Computed values

At the r2SCAN level, intermetallic LuMg₃ (#166) shows an energy of formation of -0.01 eV/atom.

According to r²SCAN+U, K₅NiSi₂O₈ (#9) has a net moment of 0.00 μB/atom.

At the r²SCAN+D4 level, (POCl₃)₂(Cl₂) (#2) shows a computed band gap of 3.67 eV.

According to optB86b-vdW, sodium rhenium oxide (NaReO₄) (#88) has a density of 5.44 g/cm³ and an energy above competing phases of -181 meV/atom. When it is measured, the density is 5.24 g/cm³.

According to r²SCAN+U, strontium vanadium oxide (Sr₇V₂O₁₁) (#139) (remark: the magnetic order is undecided) has a net moment of 0.00 μB/atom.

At the r²SCAN+rVV10 level, rubidium lead chloride (RbPbCl₃) (#148) shows a net moment of 0.00 μB/atom.

At the r2SCAN level, lithium neptunium copper phosphide (LiNpCu₂P₂) (#164) shows a volume of 15.3 Å³/atom.

According to r²SCAN+U, manganese indium chloride (MnInCl₃) (#221) has a net moment of 0.00 μB/atom.

At the r²SCAN+U+rVV10 level, MnGe₃O₇ (#148) shows a density of 5.31 g/cm³ and an energy above competing phases of 108 meV/atom.

According to r²SCAN+U, potassium iron oxide (KFeO₂) (#227) has a net moment of 0.00 μB/atom.

At the r2SCAN level, cesium copper beryllium fluoride (Cs₂CuBeF₆) (#2) (remark: the magnetic order is undecided) shows a largest atomic moment of 0.77 μB, a magnetisation of 0.07 T and a lead of parallel spins over the best other order of 0.0 meV per magnetic atom.

According to r2SCAN, YMn2CP (Cmcm) has a density of 5.74 g/cm³, an energy above competing phases of 67 meV/atom, a cohesive energy of 5.04 eV/atom and a states at Fermi level of 0.20 per eV per atom.

According to a learned potential, which relaxed it where DFT didn't, BeCO₃ (#161) has a volume, as a learned potential alone relaxes it of 9.98 Å³ per atom, a formation energy, as a learned potential alone relaxes it of -2.026 eV per atom and an energy above rivals, as a learned potential alone relaxes it of 151 meV per atom.

At the r²SCAN+U level, potassium molybdenum fluoride (KMo₂F₆) (#119) shows a net moment of 0.11 μB/atom.

According to r2SCAN, potassium titanium phosphide (K₂TiP₂) (#122) has an electronic permittivity by r2SCAN of 9.88.

At the r2SCAN level, KHSO4 (P21) shows a density of 2.34 g/cm³ and a cohesive energy of 4.16 eV/atom. In experiments on KHSO4 (mercallite, Pbca), the density is 2.322 g/cm³.